Simulation summary

Q: What does r²SCAN give for RbSc₂F₇ in P4/mmm?
A: The E_f is -4.02 eV/atom.

Q: What does r²SCAN give for GdBiO₃ in R3̄?
A: The E_f is -2.45 eV/atom.

Q: What does HSE give for AgMg₂AlS₄ in Pmn2₁?
A: The theoretical energy band gap is 3.80 eV.

Q: What does PBEsol, harmonic give for Sc₂MgAl in Fm3̄m?
A: The lowest non-acoustic phonon frequency at Γ using the PBEsol functional (negative values denote imaginary modes) is 212 cm⁻¹, the highest Γ-point phonon frequency without LO-TO splitting (PBEsol) is 284 cm⁻¹, the lowest phonon frequency at cell-doubling q-points (PBEsol, negative if imaginary) is 87 cm⁻¹, the most negative imaginary-mode wavenumber calculated with the PBEsol functional (0 if none) is 0 cm⁻¹, the ω_max (PBEsol phonons) is 313 cm⁻¹ and the PBEsol mean phonon frequency ⟨ω⟩ is 204 cm⁻¹.